DFT results

PBE0-D3(BJ) on r²SCAN+rVV10 geometries gives the reaction Si-OH + CH3OH → Si-OCH3 + H2O of one molecule with one Si-OH bond in amorphous SiO₂ with one OH group per six Si atoms (Si₃₆O₇₅H₆ model) (scission of one typical 1.61 Å bond, first shell of attacked Si: 4 O, of departing O: 1 H + 1 Si, O-centered angle involving this bond 122°) (remark: the glass is a bond-switching model) a computed gap of the cell at Γ (before the molecule comes) of 8.08 eV, a computed gap of the cell at Γ (with the molecule beside it, before it reacts) of 7.01 eV and a computed gap of the cell at Γ (in the product) of 7.49 eV.